Computed values

ordered W0.5Mo0.5Te0.5Se1.5 (P-6m2) was studied in r²SCAN+rVV10 shifted to the HSE06 gap, where its calculated absorption onset relative to the band gap equals 0.66 eV, its photon energy at which the direct absorption coefficient reaches 10 μm⁻¹ equals 1.78 eV, its 589 nm absorption coefficient due to k-conserving transitions equals 20 per μm and its maximum theoretical PV efficiency for a 0.5-micrometer-thick absorber (direct absorption only) equals 15.2 %.

GdTcRhSi2 (I-4m2) was studied in r2SCAN meta-GGA, where its d_NN(Rh–Si) equals 2.39 Å, its d_NN(Tc–Si) equals 2.39 Å and its d_NN(Gd–Tc) equals 3.20 Å.

The 119Sn Mössbauer spectrum of Sn2Ni2Sr (P4/nmm) was studied in r2SCAN meta-GGA, where its mean isomer shift δ with respect to CaSnO3 or SnO2 equals 1.79 mm/s.

AlRh2Sr2 (Immm) was studied in r2SCAN meta-GGA, where its CIE 1976 lightness equals 73, its colour parameter a* equals 1, its yellowness (b*) equals 2 and its C* value in CIELAB color space equals 2.

Within r2SCAN meta-GGA, Rh5Sn (Cmmm) is found to have a total DOS at the Fermi energy calculated with SOC of 1.12 per eV per atom.

Within r2SCAN meta-GGA, In3CuCa3Ge2 (P-62m) is found to have a spectral reflectance R(λ) at 450 nm of 54 %, a spectral reflectance R(λ) at 550 nm of 62 %, a spectral reflectance R(λ) at 633 nm of 59 % and a spectral reflectance R(λ) at 650 nm of 56 %.

Within r2SCAN meta-GGA, Pd3Au2In8 (Cmmm) is found to have a reflectance dip wavelength of 660 nm and a reflectance R(λ_dip) of 63 %.

InRh2Nb2 (P4/mbm) was studied in r2SCAN meta-GGA, where its d_NN(Nb–Rh) equals 2.67 Å and its NN In–In separation equals 2.96 Å.

Within r²SCAN+rVV10, TlNaF2 (P4/nmm) is found to have an E_form of -2.37 eV/atom.

Within r2SCAN meta-GGA, Ag3GeSe2S2 (C2) is found to have a mean interband ε″ (800–2500 nm) of 6.6.

Ru2La5Ge (I4/mcm) was studied in r2SCAN meta-GGA, where its (ρλ)_max (worst transport axis) equals 25.2 ×10⁻¹⁶ Ω m².

Within r2SCAN meta-GGA, IrCoTi2As2 (Pm) is found to have a m_e* at 2° from a of 1.9 m_0, an effective mass of electrons along the crystallographic b axis of 2.9 m_0 and an effective electron mass at 2° to the ab-plane normal of 10 m_0.